Simulation summary

| Formula | Case | Functional | Remark | Result |
|---|---|---|---|---|
| SiMe3(NMe2) adsorbed on bare cubic TaN(100), distorted | coverage 0.65 per nm², intact | r²SCAN+rVV10 | the thin slab distorts; the surface is metastable, as it has a lower form; at best metastable, as a reacted form is lower in r2SCAN+rVV10 | shortest adsorbate–surface N–Ta distance 2.46 Å; largest adsorption-induced change in Si-N bond length 0.084 Å; largest adsorption-induced change in C-N bond length 0.037 Å; largest adsorption-induced change in C-H bond length 0.011 Å |
| dimethylamine (DMA) on clean Ta(110) | adsorbed as the whole molecule, 0.81 per square nanometre | r²SCAN+rVV10 | - | shortest adsorbate–surface N–Ta distance 2.31 Å; largest adsorption-induced change in C-N bond length 0.028 Å; largest adsorption-induced change in C-H bond length -0.013 Å; largest adsorption-induced change in N-H bond length 0.010 Å |